Simulation summary

[DFT (r2SCAN)] PtPdSi2 [Pmc21], +2% uniaxial strain along [001]: first-shell Pd bond distance (max.) = 2.924 Å, strain averaged over the two transverse directions = -0.602 %